RPBE//r²SCAN+rVV10 predicts that the etch step (*O)3Si(OH) + HCl(g) → (*O)3SiCl + H2O(g) (HCl replacing OH) on SiO2 (amorphous) with 2.1 × 10¹⁴ OSiMe3/cm² and 2.1 × 10¹⁴ OH/cm² (at the Si that starts bonded to O at 1.60, O at 1.61, O at 1.62 and O at 1.65 Å, whose 1.62 Å bond breaks, 1.45 nm² cell) (remark: not checked against measurements; one patch of a glass that a learned potential made; one site of one small amorphous model) has an E_ads = E(surface + reactant) − E(surface) − E(reactant) of 0.19 eV, a reaction energy from separated reactants to separated products of 0.52 eV, an energy change on forming the adsorbed products from the separated reactants of 1.46 eV and a desorption energy of the gas-phase product of -0.94 eV.